| compound | space group | system | method | remark | enthalpy of formation [eV/atom] |
|---|---|---|---|---|---|
| In₂AlPAs₂ | Cm | - | MACE-MPA-0 (machine-learned potential) | - | -0.33 |
| Ba₂MoWO₈ | I4̄ | - | BLYP | - | -2.87 |
| Mo₃Al | Immm | - | PET-MAD-S 1.6 (machine-learned potential) | - | -0.15 |
| TaPO₅ | C2/m | - | PBEsol | - | -2.53 |
| KTiPBr | R3m | - | LDA | doubtful: it includes the strain energy of another functional's geometry | -1.06 |
| ZrPtSi₂ | Pmma | - | LDA | - | -0.74 |
| In₂GaAlN₄ | Cm | - | PET-OMAD-S (machine-learned potential) | - | -0.44 |
| SnGeTe₃Se | - | 2D sheet | r2SCAN+D3(BJ) | doubtful: it includes the strain energy of another functional's geometry | 0.03 |
| InAl₃O₆ | R3 | - | RPBE | doubtful: it includes the strain energy of another functional's geometry | -2.40 |
| InAlSb2 | I-42d | - | PBEsol | - | -0.09 |
| HfTaZr2Ti4Si8 | Cm | - | PET-OMat-S (machine-learned potential) | - | -0.77 |
| KRbAl₂Ge₂O₈ | P3 | - | rSCAN | doubtful: it includes the strain energy of another functional's geometry | -2.44 |